We ran PBE+D3(BJ) on the (001) surface of diamond-cubic Ge (Fd-3m) (10.0 Å film, hydrogen-capped) and found that its CBM depth below vacuum is 3.6 eV.
When the (10-10) surface of PtPdSi (P-62m) (11.1 Å film) is calculated with PBEsol, the average nearest-neighbour interatomic distance is 2.410 angstrom, the height difference between the highest and lowest nuclei in the film is 9.587 angstrom and the shortest interatomic distance is 2.332 angstrom.